Simulation summary

Compound & System & Method & Remark & Result \\
\hline
ferroelectric lithium niobate & Pb-on-Nb substitution & DD-RSH-CAM & this charge state isn't settled & nearest-neighbor Pb-O distance (charge state +3) 2.04 Å; displacement of Pb from the lattice site in charge state +3 0.16 Å; nearest-neighbor Pb-O distance (charge state +1) 2.04 Å; displacement of Pb from the lattice site in charge state +1 0.12 Å; nearest-neighbor Pb-O distance (charge state -1) 2.07 Å; displacement of Pb from the lattice site in charge state -1 0.05 Å \\
rhombohedral barium titanate & Pb-on-Ti substitution & DD-RSH-CAM & this charge state isn't settled & nearest-neighbor Pb-O distance (charge state +1) 2.11 Å; displacement of Pb from the lattice site in charge state +1 0.14 Å; nearest-neighbor Pb-O distance (charge state 0) 2.10 Å; displacement of Pb from the lattice site in charge state 0 0.14 Å; nearest-neighbor Pb-O distance (charge state -2) 2.31 Å; displacement of Pb from the lattice site in charge state -2 0.11 Å \\